Crystal; Symmetry; System; Method; Remark; Result
non-polar orthorhombic (Pbcn) HfO2 with uncompensated vacancies on 1.56% of the O sites; -; stress-free, Hf32O63 cell; DFT-PBEsol; not checked against measurements; computed band gap E_g (counting any defect levels) 1.8 eV
splitting of a free MoOF2 molecule into neutral MoOF and F fragments; -; -; CCSD(T)//ωB97X-D3(BJ); "not checked against measurements; some of this molecule's thresholds have a large triples correction"; ΔE_diss(0 K) 5.51 eV
orthorhombic Ba1 Cu1 Sn2; Cmcm; r2SCAN structure, axes c < a < b; DFT-PBEsol; -; "ρλ along the a axis at constant λ 16.4 ×10⁻¹⁶ Ω m²; (ρ₀λ)_b, constant mean free path 38.2 ×10⁻¹⁶ Ω m²; ρλ along the c axis at constant λ 14.7 ×10⁻¹⁶ Ω m²; ρλ product (constant mean free path, from the direction-averaged conductivity) 19.4 ×10⁻¹⁶ Ω m²"
amorphous In-Ga-Zn oxide (In:Ga:Zn = 4:2:3); -; "In atom (bonded to 5 O and 1 H; to 5 O without the defect; 1.87 Å from the defect) at interstitial H (charge -1; as H on metal; nearest metals Zn at 1.8 Å, In at 1.9 Å, Zn at 3.0 Å, Zn at 3.1 Å and In at 3.2 Å)"; DFT-r2SCAN; "not checked against measurements; a learned potential made the glass; usually not the lowest form at this charge; without the cell's charged background, about 0.2 eV higher per unit of positive charge; with the core hole its sign may differ"; "initial-state In 1s binding energy relative to the average for indium in the defect-free film -0.11 eV; change in the atom's initial-state In 1s binding energy on introducing the defect -0.51 eV"
bare Mo(110); -; Si atom (bonded to 4 Cl) of intact adsorbed SiCl4, coverage 0.89 per nm²; RPBE ΔSCF on r2SCAN+rVV10 geometries; "not checked against measurements; at best metastable, as a reacted form is lower"; shift in Si 2p3/2 core ionisation energy (binding energy plus adsorbate-free surface work function) relative to silicon attached to 4 Cl in SiCl4 gas -2.49 eV
gaseous MoCl(NCMe); -; name: (acetonitrile)chloromolybdenum; ωB97M-V//ωB97X-D3(BJ); "a ground state's spin is unsure; spin-contaminated"; anion energy change on optimisation from the neutral molecule's geometry -0.30 eV
the gas-phase dissociative ionization e⁻ + TeO → Te⁺ + O + 2 e⁻; -; -; PBE0-D3(BJ)//ωB97X-D3(BJ); not checked against measurements; E_th (thermochemical, 0 K) 12.67 eV
TiN; Fm-3m; in biaxial tension in (100), equal strains in the plane, free along its normal; DFT-r2SCAN; past the first instability in r2SCAN; "ε_zz at ε_xx = ε_yy = 18% -5.8 %; ε_zz at ε_xx = ε_yy = 20% -6.3 %"